Relaxed structures from a DFT study of these cases:
- tricarbonyl(trimethylenemethane)ruthenium adsorbed on a full inhibitor layer of benzoic acid (bound by PhCOOH + OH* → C7H5O2* + H2O; 3.4 per nm²) on amorphous SiO2 with 4.1 OH per nm²
- the reaction [C7H5O2]* + Ru(tmm)(CO)3 → [C7H5O2]Ru(tmm)(CO)2* + CO (Ru(tmm)(CO)3 = tricarbonyl(trimethylenemethane)ruthenium) at a full inhibitor layer of benzoic acid (bound by PhCOOH + OH* → C7H5O2* + H2O; 3.4 per nm²) on amorphous SiO2 with 4.1 OH per nm²
- the reaction O-H* + Ru(tmm)(CO)3 → O-Ru(CO)3(tmm·H)* (Ru(tmm)(CO)3 = tricarbonyl(trimethylenemethane)ruthenium) at a full inhibitor layer of benzoic acid (bound by PhCOOH + OH* → C7H5O2* + H2O; 3.4 per nm²) on amorphous SiO2 with 4.1 OH per nm²
- tricarbonyl(trimethylenemethane)ruthenium adsorbed on a full inhibitor layer of benzoic acid (bound by PhCOOH + OH* → C7H5O2* + H2O; 3.4 per nm²), less one molecule per cell, on amorphous SiO2 with 4.1 OH per nm²
- the reaction [C7H5O2]* + Ru(tmm)(CO)3 → [C7H5O2]Ru(tmm)(CO)2* + CO (Ru(tmm)(CO)3 = tricarbonyl(trimethylenemethane)ruthenium) at a full inhibitor layer of benzoic acid (bound by PhCOOH + OH* → C7H5O2* + H2O; 3.4 per nm²), less one molecule per cell, on amorphous SiO2 with 4.1 OH per nm²
- the reaction O-H* + Ru(tmm)(CO)3 → O-Ru(CO)3(tmm·H)* (Ru(tmm)(CO)3 = tricarbonyl(trimethylenemethane)ruthenium) at a full inhibitor layer of benzoic acid (bound by PhCOOH + OH* → C7H5O2* + H2O; 3.4 per nm²), less one molecule per cell, on amorphous SiO2 with 4.1 OH per nm²

They can include metastable forms and reference structures, such as a clean host or a free molecule. Learned potentials proposed many of the starting structures, and made any amorphous part.

A slab (C42H38O68RuSi29), relaxed in r2SCAN+rVV10 with the first 34 atoms held:
178
Lattice="12.0481 0 0 -0.1842 12.0409 0 0 0 32.5" pbc="T T F"
H 6.495 8.504 6
H 1.397 2.37 6.221
H 5.891 4.253 6.189
H 11.44 11.547 6.236
O 0.269 11.591 6.618
O 0.771 2.226 6.933
O 8.161 3.645 7.092
H 10.633 4.226 7.212
Si 6.606 3.958 7.436
Si 6.571 8.685 7.449
Si 0.771 0.764 7.654
O 7.192 10.182 7.744
H 2.94 4.14 7.884
Si 9.444 3.98 8.027
O 5.941 2.668 8.148
O 7.549 7.546 8.092
O 5.076 8.57 8.086
O 2.237 0.405 8.21
O 6.488 5.182 8.481
O 9.145 0.083 8.704
O 11.695 0.874 8.784
O 9.067 5.368 8.81
O 3.884 10.753 8.875
O 9.703 2.679 8.951
Si 7.654 6.183 8.968
Si 7.948 10.878 9.001
Si 3.326 0.06 9.347
Si 10.2 1.178 9.301
Si 4.285 9.267 9.312
O 8.806 9.659 9.647
O 2.968 8.441 9.835
O 6.863 11.426 10.101
O 5.329 9.28 10.562
O 2.308 11.819 10.685
Si 3.006 4.301 9.323
O 3.011 5.896 9.46
O 4.468 1.164 9.662
Si 5.348 2.521 9.653
O 4.37 3.748 9.985
O 1.794 3.582 10.124
O 7.313 6.473 10.514
Si 2.856 7.021 10.577
O 6.534 2.643 10.752
O 10.344 1.109 10.905
Si 9.223 9.492 11.209
O 1.416 6.771 11.289
O 10.698 10.047 11.496
O 11.745 3.298 11.553
O 4.143 7.036 11.578
O 9.036 3.207 11.694
Si 1.318 3.319 11.653
O 9.03 7.982 11.724
Si 7.127 11.49 11.72
Si 10.446 2.406 11.886
Si 7.6 2.487 11.949
Si 7.69 7.091 11.948
Si 4.988 8.393 11.923
Si 2.008 0.295 12.134
O 7.898 0.901 12.073
O 8.227 10.394 12.092
O 1.964 1.924 12.203
O 0.33 11.824 12.411
O 6.432 7.964 12.521
O 1.774 4.566 12.608
Si 1.24 6.098 12.767
Si 11.379 10.646 12.836
O 5.96 11.208 12.815
O 4.005 9.253 12.876
O 8.057 5.934 12.996
O 2.781 11.635 13.241
O 10.665 1.883 13.384
O 7.09 2.913 13.426
O 11.786 6.03 13.405
O 0.137 9.374 13.427
O 1.954 7.252 13.677
Si 3.37 10.29 13.943
O 10.302 11.317 13.879
Si 1.139 8.499 14.349
Si 5.906 11.405 14.443
Si 10.207 0.786 14.454
O 5.533 5.48 14.52
Si 8.579 5.723 14.496
O 9.196 4.239 14.626
O 6.099 0.94 14.737
Si 7.304 2.008 14.754
O 8.682 1.148 14.873
Si 11.326 6.477 14.902
O 9.754 6.8 14.86
O 2.255 9.541 14.859
O 4.535 10.747 14.946
O 7.144 10.619 15.241
C 6.063 6.062 15.43
O 0.146 7.763 15.417
H 9.413 3.913 15.523
O 1.597 4.922 15.596
O 7.419 6.073 15.607
H 3.466 6.41 15.566
O 11.259 1.01 15.689
H 1.607 1.064 15.686
H 9.132 9.134 15.748
O 6.986 2.916 16.094
O 11.496 5.318 16.08
C 0.66 4.777 16.351
C 3.966 6.907 16.385
H 3.894 0.55 16.512
C 5.358 6.831 16.473
C 1.746 0.525 16.615
C 7.098 10.8 16.596
C 9.069 9.242 16.823
C 11.299 0.422 16.914
C 3.024 0.243 17.078
C 7.738 3.335 17.119
O 8.955 3.288 17.1
O 6.262 11.522 17.096
H 10.714 7.928 17.237
H 2.778 3.576 17.347
H 5.046 3.675 17.313
C 3.255 7.607 17.346
H 2.175 7.676 17.28
C 0.631 0.135 17.36
C 8.097 10.063 17.386
O 10.303 0.172 17.542
C 6.034 7.448 17.526
C 0.709 4.026 17.619
H 7.111 7.368 17.596
C 9.946 8.559 17.658
C 1.923 3.452 17.999
H 10.689 4.304 18.117
C 6.967 3.914 18.235
C 5.578 4.043 18.182
C 3.009 11.597 18.274
C 11.628 3.87 18.425
C 3.932 8.229 18.39
C 5.315 8.146 18.483
H 4.013 11.369 18.612
C 0.618 11.497 18.569
C 8.022 10.215 18.773
C 9.851 8.689 19.038
C 1.897 11.21 19.019
H 3.379 8.783 19.136
H 11.786 11.211 19.133
C 2.007 2.727 19.176
C 4.906 4.678 19.215
H 3.835 4.821 19.159
H 7.272 10.882 19.178
C 7.672 4.408 19.337
H 5.837 8.625 19.302
H 8.749 4.306 19.364
H 0.713 6.419 19.447
H 2.949 2.278 19.465
C 11.71 3.118 19.588
H 1.104 8.209 19.623
C 8.891 9.526 19.599
H 10.536 8.142 19.676
C 0.874 2.545 19.961
H 2.028 10.692 19.963
C 1.127 7.215 20.057
H 10.826 2.967 20.196
C 5.61 5.168 20.307
C 6.993 5.027 20.373
H 8.829 9.646 20.674
H 0.935 1.951 20.866
H 1.611 4.791 21.047
C 2.156 6.889 20.995
H 5.078 5.678 21.102
H 7.544 5.41 21.222
H 2.565 8.965 21.493
C 2.014 5.613 21.623
O 10.083 5.382 21.698
C 10.985 6.056 21.909
C 2.544 7.951 21.872
Ru 0.477 7.147 22.196
C 11.65 8.844 22.226
O 11.173 9.886 22.215
H 2.686 5.352 22.432
H 3.231 7.734 22.681
C 0.591 6.903 24.093
O 0.704 6.741 25.219

A slab (C42H38O68RuSi29), relaxed in r2SCAN+rVV10 with the first 34 atoms held:
178
Lattice="12.0481 0 0 -0.1842 12.0409 0 0 0 32.5" pbc="T T F"
H 6.495 8.504 6
H 1.397 2.37 6.221
H 5.891 4.253 6.189
H 11.44 11.547 6.236
O 0.269 11.591 6.618
O 0.771 2.226 6.933
O 8.161 3.645 7.092
H 10.633 4.226 7.212
Si 6.606 3.958 7.436
Si 6.571 8.685 7.449
Si 0.771 0.764 7.654
O 7.192 10.182 7.744
H 2.94 4.14 7.884
Si 9.444 3.98 8.027
O 5.941 2.668 8.148
O 7.549 7.546 8.092
O 5.076 8.57 8.086
O 2.237 0.405 8.21
O 6.488 5.182 8.481
O 9.145 0.083 8.704
O 11.695 0.874 8.784
O 9.067 5.368 8.81
O 3.884 10.753 8.875
O 9.703 2.679 8.951
Si 7.654 6.183 8.968
Si 7.948 10.878 9.001
Si 3.326 0.06 9.347
Si 10.2 1.178 9.301
Si 4.285 9.267 9.312
O 8.806 9.659 9.647
O 2.968 8.441 9.835
O 6.863 11.426 10.101
O 5.329 9.28 10.562
O 2.308 11.819 10.685
Si 3.01 4.308 9.326
O 3.022 5.902 9.463
O 4.469 1.164 9.663
Si 5.349 2.521 9.651
O 4.373 3.748 9.985
O 1.799 3.602 10.14
O 7.312 6.473 10.514
Si 2.858 7.024 10.585
O 6.543 2.647 10.741
O 10.348 1.106 10.906
Si 9.234 9.487 11.204
O 1.423 6.765 11.301
O 10.72 10.03 11.463
O 11.754 3.293 11.56
O 4.144 7.045 11.587
O 9.049 3.204 11.689
Si 1.326 3.327 11.666
O 9.031 7.979 11.727
Si 7.135 11.486 11.718
Si 10.456 2.4 11.892
Si 7.608 2.493 11.937
Si 7.687 7.093 11.948
Si 4.988 8.403 11.929
Si 2.023 0.299 12.139
O 7.889 0.903 12.076
O 8.245 10.399 12.083
O 1.979 1.93 12.206
O 0.344 11.829 12.415
O 6.433 7.969 12.524
O 1.766 4.57 12.639
Si 1.235 6.109 12.786
Si 11.388 10.639 12.806
O 5.969 11.178 12.807
O 4.015 9.256 12.897
O 8.028 5.93 13.002
O 2.806 11.637 13.233
O 10.67 1.89 13.398
O 7.105 2.943 13.407
O 11.778 6.039 13.418
O 0.148 9.376 13.405
O 1.945 7.265 13.696
O 10.275 11.318 13.796
Si 3.38 10.301 13.959
Si 10.203 0.755 14.435
Si 1.13 8.521 14.366
Si 5.911 11.419 14.428
Si 8.54 5.757 14.511
O 5.498 5.406 14.646
O 6.105 0.96 14.659
Si 7.313 2.022 14.726
O 9.12 4.261 14.686
O 9.732 6.818 14.847
O 8.688 1.158 14.857
Si 11.309 6.51 14.908
O 2.257 9.559 14.866
O 4.553 10.759 14.962
H 1.208 2.154 15.091
O 7.163 10.676 15.244
H 3.571 2.833 15.371
O 0.129 7.786 15.423
C 6.025 6.108 15.47
H 9.452 3.969 15.551
O 7.383 6.192 15.601
H 3.407 6.391 15.645
O 11.183 0.912 15.737
O 1.565 5.009 15.69
C 1.854 1.612 15.771
C 3.179 1.992 15.935
H 8.61 8.694 15.916
O 6.974 2.919 16.076
O 11.443 5.354 16.099
C -0.175 12.019 16.22
C 0.62 4.88 16.438
C 3.915 6.97 16.405
O 11.553 10.873 16.404
C 1.363 0.505 16.464
C 5.31 6.95 16.453
C 7.36 11.049 16.54
C 3.99 1.301 16.828
C 8.957 9.137 16.839
H 5.025 1.585 16.956
O 8.947 3.054 17.135
C 7.744 3.238 17.124
O 6.658 11.882 17.078
H 5.125 4.032 17.236
C 8.458 10.371 17.246
H 2.119 7.733 17.296
C 3.203 7.716 17.332
C 2.008 11.833 17.334
H 10.216 7.484 17.368
C 5.986 7.675 17.434
C 3.498 0.204 17.528
H 7.064 7.628 17.488
H 2.788 3.988 17.612
C 9.864 8.468 17.648
C 0.671 4.213 17.749
H 1.609 10.955 17.827
C 5.675 4.244 18.145
H 10.609 4.289 18.128
C 1.914 3.78 18.213
C 7.018 3.879 18.238
H 3.973 11.693 18.186
C 5.271 8.431 18.349
C 3.881 8.454 18.299
C 8.928 10.966 18.422
C 11.57 3.963 18.498
H 8.55 11.942 18.703
C 10.323 9.053 18.82
H 3.325 9.046 19.018
H 4.038 5.229 19.119
H 5.798 8.996 19.106
C 5.068 4.908 19.203
C 9.873 10.317 19.196
H 6.515 1.083 19.304
C 2.005 3.074 19.399
C 7.741 4.17 19.399
H 11.042 8.528 19.439
H 8.781 3.876 19.451
H 2.97 2.718 19.74
C 11.665 3.252 19.684
C 5.811 1.232 20.114
H 5.244 2.154 20.091
C 0.853 2.799 20.13
H 6.688 10.845 20.08
H 10.252 10.789 20.094
H 10.774 3.028 20.258
C 5.789 5.19 20.357
C 7.127 4.818 20.456
C 5.243 0.077 20.733
C 5.956 11.011 20.861
H 0.917 2.228 21.049
H 5.31 5.707 21.18
O 9.559 1.023 21.393
H 7.687 5.038 21.357
H 5.638 10.139 21.421
C 8.458 0.914 21.697
C 4.425 0.333 21.877
H 3.813 1.227 21.889
Ru 6.614 0.742 22.15
H 3.872 11.536 22.457
C 6.41 2.469 22.946
O 6.246 3.5 23.416
C 6.668 11.815 23.785
O 6.789 11.202 24.744

A slab (C42H38O68RuSi29), relaxed in r2SCAN+rVV10 with the first 34 atoms held:
178
Lattice="12.0481 0 0 -0.1842 12.0409 0 0 0 32.5" pbc="T T F"
H 6.495 8.504 6
H 1.397 2.37 6.221
H 5.891 4.253 6.189
H 11.44 11.547 6.236
O 0.269 11.591 6.618
O 0.771 2.226 6.933
O 8.161 3.645 7.092
H 10.633 4.226 7.212
Si 6.606 3.958 7.436
Si 6.571 8.685 7.449
Si 0.771 0.764 7.654
O 7.192 10.182 7.744
H 2.94 4.14 7.884
Si 9.444 3.98 8.027
O 5.941 2.668 8.148
O 7.549 7.546 8.092
O 5.076 8.57 8.086
O 2.237 0.405 8.21
O 6.488 5.182 8.481
O 9.145 0.083 8.704
O 11.695 0.874 8.784
O 9.067 5.368 8.81
O 3.884 10.753 8.875
O 9.703 2.679 8.951
Si 7.654 6.183 8.968
Si 7.948 10.878 9.001
Si 3.326 0.06 9.347
Si 10.2 1.178 9.301
Si 4.285 9.267 9.312
O 8.806 9.659 9.647
O 2.968 8.441 9.835
O 6.863 11.426 10.101
O 5.329 9.28 10.562
O 2.308 11.819 10.685
Si 3.009 4.308 9.327
O 3.011 5.901 9.471
O 4.468 1.165 9.663
Si 5.349 2.522 9.652
O 4.374 3.751 9.984
O 1.801 3.597 10.142
O 7.306 6.475 10.512
Si 2.854 7.027 10.59
O 6.541 2.647 10.746
O 10.348 1.104 10.906
Si 9.234 9.484 11.203
O 1.42 6.775 11.314
O 10.723 10.017 11.461
O 11.753 3.293 11.558
O 4.141 7.046 11.59
O 9.051 3.203 11.687
Si 1.325 3.326 11.668
O 9.027 7.975 11.725
Si 7.137 11.485 11.717
Si 10.457 2.398 11.891
Si 7.61 2.491 11.939
Si 7.68 7.094 11.945
Si 4.985 8.406 11.929
Si 2.022 0.297 12.139
O 7.893 0.902 12.075
O 8.246 10.397 12.082
O 1.976 1.929 12.209
O 0.342 11.825 12.408
O 6.43 7.972 12.525
O 1.761 4.57 12.641
Si 1.23 6.108 12.794
Si 11.394 10.63 12.801
O 5.971 11.18 12.808
O 4.012 9.259 12.896
O 8.011 5.927 12.998
O 2.801 11.637 13.238
O 10.674 1.886 13.395
O 7.117 2.937 13.414
O 11.772 6.038 13.428
O 0.166 9.371 13.396
O 1.945 7.249 13.718
O 10.278 11.31 13.786
Si 3.38 10.301 13.962
Si 10.213 0.745 14.429
Si 1.135 8.518 14.373
Si 5.914 11.419 14.429
Si 8.527 5.772 14.508
O 6.115 0.959 14.668
Si 7.328 2.016 14.73
O 9.12 4.284 14.689
O 5.518 5.323 14.676
O 9.712 6.85 14.823
O 8.701 1.148 14.861
Si 11.285 6.527 14.905
O 2.264 9.552 14.873
O 4.555 10.761 14.962
H 1.212 2.194 15.135
O 7.168 10.672 15.241
O 0.118 7.794 15.423
H 3.563 2.894 15.451
C 6.016 6.073 15.476
H 9.435 3.986 15.561
O 7.37 6.219 15.596
O 11.2 0.895 15.728
H 3.392 6.185 15.691
C 1.861 1.639 15.802
O 1.488 4.914 15.758
H 8.612 8.682 15.945
C 3.18 2.032 15.987
O 7.014 2.903 16.089
O 11.385 5.398 16.122
C -0.145 12.003 16.185
O 11.603 10.845 16.331
C 3.871 6.832 16.412
C 5.265 6.91 16.435
C 1.382 0.503 16.455
C 0.537 4.902 16.509
C 7.379 11.054 16.53
C 8.981 9.15 16.846
C 3.996 1.321 16.86
H 5.028 1.612 16.999
O 8.997 3.105 17.128
C 7.786 3.23 17.134
O 6.673 11.878 17.076
H 5.168 4.03 17.239
C 8.5 10.4 17.224
H 2.04 7.512 17.298
C 3.123 7.572 17.315
C 2.032 11.814 17.306
H 10.242 7.506 17.397
C 5.903 7.732 17.364
H 6.982 7.767 17.397
C 3.515 0.195 17.522
H 2.607 3.815 17.715
C 9.902 8.501 17.655
H 1.643 10.914 17.766
C 0.554 4.382 17.888
C 5.705 4.197 18.164
C 3.761 8.405 18.23
H 3.993 11.67 18.164
C 7.042 3.811 18.268
H 10.553 4.849 18.333
C 5.15 8.485 18.252
C 1.747 3.838 18.369
C 9.005 11.032 18.365
H 8.642 12.02 18.623
C 11.477 4.434 18.713
C 10.394 9.122 18.796
H 3.176 8.993 18.929
H 5.646 9.132 18.964
H 4.065 5.171 19.14
C 9.966 10.402 19.137
C 5.088 4.829 19.235
H 6.421 0.983 19.268
H 11.123 8.611 19.414
H 8.778 3.72 19.509
C 7.745 4.04 19.454
C 1.807 3.322 19.652
H 2.731 2.885 20.012
C 11.549 3.932 20.004
H 6.935 10.805 20.023
H 10.372 10.903 20.007
C 5.74 1.036 20.108
H 5.046 1.868 20.109
C 5.789 5.051 20.414
C 0.683 3.367 20.47
C 7.118 4.65 20.526
H 10.682 3.971 20.652
C 6.225 10.881 20.837
C 5.181 11.857 20.751
O 9.54 1.333 21.2
H 5.302 5.541 21.248
H 7.66 4.819 21.448
H 6.051 9.979 21.412
H 0.725 2.961 21.474
C 8.48 1.08 21.557
C 4.391 12.003 21.934
H 3.846 0.762 21.977
Ru 6.699 0.666 22.103
H 4.171 11.125 22.529
C 6.288 2.35 22.907
O 5.997 3.344 23.394
C 6.955 11.784 23.72
O 7.206 11.196 24.669

A slab (C35H32O65Si29), relaxed in r2SCAN+rVV10 with the first 34 atoms held:
161
Lattice="12.0481 0 0 -0.1842 12.0409 0 0 0 30" pbc="T T F"
H 6.495 8.504 6
H 1.397 2.37 6.221
H 5.891 4.253 6.189
H 11.44 11.547 6.235
O 0.269 11.591 6.618
O 0.771 2.226 6.933
O 8.161 3.645 7.092
H 10.633 4.226 7.212
Si 6.606 3.958 7.436
Si 6.571 8.685 7.449
Si 0.771 0.764 7.654
O 7.192 10.182 7.744
H 2.94 4.14 7.884
Si 9.444 3.98 8.027
O 5.941 2.668 8.148
O 7.549 7.546 8.092
O 5.076 8.57 8.086
O 2.237 0.405 8.21
O 6.488 5.182 8.481
O 9.145 0.083 8.704
O 11.695 0.874 8.784
O 9.067 5.368 8.81
O 3.884 10.753 8.875
O 9.703 2.679 8.951
Si 7.654 6.183 8.968
Si 7.948 10.878 9.001
Si 3.326 0.06 9.346
Si 10.2 1.178 9.301
Si 4.285 9.267 9.312
O 8.806 9.659 9.647
O 2.968 8.441 9.835
O 6.863 11.426 10.101
O 5.329 9.28 10.562
O 2.308 11.819 10.685
Si 3.01 4.308 9.325
O 3.026 5.902 9.461
O 4.469 1.163 9.663
Si 5.348 2.521 9.651
O 4.371 3.747 9.986
O 1.796 3.605 10.137
O 7.315 6.471 10.517
Si 2.859 7.023 10.582
O 6.542 2.65 10.741
O 10.346 1.105 10.906
Si 9.232 9.49 11.205
O 1.422 6.761 11.295
O 10.715 10.034 11.473
O 11.754 3.293 11.561
O 4.143 7.044 11.587
O 9.048 3.206 11.689
Si 1.325 3.327 11.663
O 9.028 7.982 11.73
Si 7.132 11.488 11.717
Si 10.454 2.4 11.89
Si 7.607 2.496 11.937
Si 7.685 7.096 11.95
Si 4.986 8.404 11.929
Si 2.021 0.298 12.138
O 7.886 0.906 12.076
O 8.245 10.404 12.085
O 1.979 1.93 12.203
O 0.341 11.831 12.413
O 6.431 7.972 12.525
O 1.769 4.568 12.637
Si 1.238 6.107 12.779
Si 11.387 10.643 12.814
O 5.963 11.177 12.801
O 4.012 9.256 12.897
O 8.022 5.94 13.014
O 2.801 11.637 13.235
O 10.667 1.892 13.397
O 7.104 2.948 13.407
O 11.78 6.036 13.413
O 0.146 9.378 13.412
O 1.947 7.265 13.687
O 10.29 11.322 13.823
Si 3.378 10.301 13.959
Si 10.203 0.765 14.445
Si 1.133 8.517 14.361
Si 5.909 11.418 14.422
Si 8.531 5.772 14.525
O 6.103 0.96 14.647
Si 7.31 2.022 14.722
O 9.095 4.272 14.705
O 5.497 5.439 14.678
O 9.739 6.82 14.848
O 8.684 1.159 14.857
Si 11.313 6.503 14.902
O 2.256 9.556 14.867
O 4.55 10.761 14.961
H 1.19 2.165 15.074
O 7.162 10.667 15.228
H 3.56 2.838 15.309
O 0.135 7.778 15.42
C 6.027 6.149 15.492
H 9.43 3.978 15.569
O 7.385 6.232 15.618
O 11.178 0.953 15.745
O 1.572 5.021 15.681
H 3.414 6.418 15.66
C 1.843 1.635 15.759
H 8.715 8.761 15.84
C 3.171 2.013 15.898
O 6.966 2.909 16.078
O 11.447 5.343 16.091
C 12.034 0.037 16.288
C 0.627 4.876 16.427
C 3.915 7.008 16.416
C 1.351 0.552 16.49
C 5.31 7.002 16.466
C 7.315 11.016 16.538
O 11.503 10.956 16.557
C 3.989 1.339 16.797
C 8.979 9.153 16.812
H 5.026 1.619 16.905
O 8.937 3.049 17.138
C 7.733 3.222 17.129
O 6.594 11.842 17.059
H 5.127 4.051 17.229
H 10.305 7.539 17.303
H 2.11 7.763 17.297
C 3.195 7.758 17.334
C 8.387 10.325 17.272
C 5.978 7.754 17.434
C 2.003 11.9 17.369
C 3.499 0.266 17.535
H 7.057 7.724 17.485
H 2.812 4.048 17.608
C 9.875 8.476 17.628
C 0.688 4.199 17.732
H 1.603 11.041 17.895
C 5.671 4.245 18.145
H 10.62 4.193 18.093
C 1.941 3.805 18.202
H 3.98 11.772 18.202
C 7.004 3.849 18.251
C 3.863 8.52 18.287
C 5.254 8.522 18.333
C 11.589 3.901 18.467
C 8.739 10.847 18.52
C 10.229 8.997 18.865
H 8.266 11.763 18.851
H 3.297 9.117 18.994
H 4.052 5.278 19.1
H 5.776 9.12 19.072
C 5.07 4.924 19.197
C 9.673 10.195 19.305
C 2.05 3.095 19.384
C 7.72 4.116 19.421
H 8.755 3.806 19.479
H 10.946 8.471 19.485
C 11.701 3.178 19.646
H 3.024 2.777 19.735
C 0.901 2.771 20.101
H 10.81 2.917 20.206
H 9.961 10.611 20.263
C 5.784 5.183 20.359
C 7.109 4.77 20.476
H 0.982 2.194 21.016
H 5.311 5.719 21.173
H 7.664 4.973 21.383

A slab (C35H32O65Si29), relaxed in r2SCAN+rVV10 with the first 34 atoms held:
161
Lattice="12.0481 0 0 -0.1842 12.0409 0 0 0 30" pbc="T T F"
H 6.495 8.504 6
H 1.397 2.37 6.221
H 5.891 4.253 6.189
H 11.44 11.547 6.236
O 0.269 11.591 6.618
O 0.771 2.226 6.933
O 8.161 3.645 7.092
H 10.633 4.226 7.212
Si 6.606 3.958 7.436
Si 6.571 8.685 7.449
Si 0.771 0.764 7.654
O 7.192 10.182 7.744
H 2.94 4.14 7.884
Si 9.444 3.98 8.027
O 5.941 2.668 8.148
O 7.549 7.546 8.092
O 5.076 8.57 8.086
O 2.237 0.405 8.21
O 6.488 5.182 8.481
O 9.145 0.083 8.704
O 11.695 0.874 8.784
O 9.067 5.368 8.81
O 3.884 10.753 8.875
O 9.703 2.679 8.951
Si 7.654 6.183 8.968
Si 7.948 10.878 9.001
Si 3.326 0.06 9.346
Si 10.2 1.178 9.301
Si 4.285 9.267 9.312
O 8.806 9.659 9.647
O 2.968 8.441 9.835
O 6.863 11.426 10.101
O 5.329 9.28 10.562
O 2.308 11.819 10.685
Si 3.011 4.298 9.322
O 3.054 5.894 9.436
O 4.474 1.157 9.663
Si 5.356 2.516 9.658
O 4.362 3.731 9.991
O 1.783 3.613 10.134
O 7.307 6.471 10.512
Si 2.878 7.014 10.552
O 6.533 2.656 10.767
O 10.335 1.097 10.906
O 1.416 6.777 11.213
Si 9.21 9.482 11.207
O 11.717 3.276 11.547
O 10.695 10.021 11.464
Si 1.285 3.319 11.648
O 4.144 7.03 11.574
O 9.024 7.973 11.726
Si 7.115 11.483 11.729
O 9.028 3.177 11.772
Si 10.438 2.368 11.919
Si 4.99 8.386 11.921
O 7.905 0.889 12.031
Si 7.578 2.467 11.984
Si 7.692 7.074 11.951
Si 1.99 0.296 12.123
O 8.211 10.377 12.095
O 1.949 1.93 12.204
O 0.308 11.824 12.35
O 6.428 7.941 12.526
O 1.679 4.58 12.619
Si 1.16 6.127 12.671
Si 11.407 10.609 12.784
O 4.005 9.252 12.869
O 5.965 11.25 12.861
O 8.087 5.91 12.977
O 11.669 6.186 13.206
O 2.73 11.613 13.24
O 0.205 9.352 13.341
O 10.738 1.818 13.408
O 7.018 2.835 13.459
O 1.921 7.178 13.664
Si 3.343 10.273 13.935
O 10.349 11.247 13.858
Si 1.133 8.458 14.321
Si 10.186 0.695 14.417
O 5.533 5.217 14.441
Si 8.557 5.64 14.49
Si 5.876 11.398 14.5
O 9.13 4.144 14.572
O 8.646 1.041 14.699
Si 7.307 1.958 14.798
H 1.251 3.231 14.828
Si 11.336 6.433 14.792
O 6.08 0.913 14.901
O 2.252 9.484 14.851
O 4.474 10.766 14.946
H 3.076 1.567 15.033
O 9.756 6.646 14.965
H 9.655 3.795 15.318
C 5.987 5.895 15.325
O 7.095 10.577 15.283
O 0.089 7.746 15.351
O 11.953 5.085 15.5
O 7.333 6.071 15.501
H 3.371 5.763 15.616
C 1.761 3.092 15.772
H 9.149 9.156 15.756
O 10.999 0.743 15.86
C 2.78 2.158 15.891
O 7.294 2.893 16.171
C 3.807 6.446 16.335
C 5.192 6.626 16.332
O 10.398 2.802 16.527
C 6.976 10.618 16.651
C 10.884 1.713 16.779
C 0.346 4.907 16.778
C 9.132 9.306 16.828
C 1.393 3.871 16.874
C 3.435 1.99 17.107
H 4.233 1.259 17.19
C 3.026 7.135 17.249
H 6.859 7.626 17.241
H 10.885 8.126 17.209
O 5.995 11.08 17.18
H 1.951 7 17.265
C 5.786 7.492 17.252
O 7.959 1.158 17.436
C 7.67 2.328 17.353
H 7.588 5.077 17.391
C 8.108 10.052 17.409
H -0.15 11.434 17.535
C 10.101 8.728 17.641
O -0.077 5.572 17.693
C 11.399 1.349 18.106
C 2.051 3.698 18.094
C 3.066 2.761 18.207
C 3.621 8.009 18.155
C 4.999 8.186 18.158
C 11.998 0.11 18.341
C 7.711 4.636 18.367
C 7.735 3.25 18.506
H 5.459 8.881 18.849
C 8.084 10.25 18.794
H 10.815 3.24 18.934
H 1.76 4.315 18.935
H 3.004 8.557 18.858
C 10.066 8.915 19.017
C 11.273 2.28 19.141
H 3.579 2.633 19.153
H 7.287 10.851 19.21
H 7.879 6.525 19.368
C 7.876 5.447 19.483
H 10.824 8.451 19.637
C 9.063 9.689 19.595
C 0.243 11.851 19.608
C 7.909 2.679 19.769
H 0.712 10.892 19.792
H 7.944 1.6 19.851
C 11.742 1.967 20.405
C 0.298 0.735 20.638
C 8.042 4.876 20.739
H 9.047 9.852 20.666
C 8.051 3.491 20.882
H 11.643 2.687 21.209
H 0.67 0.495 21.627
H 8.167 5.511 21.608
H 8.182 3.046 21.862
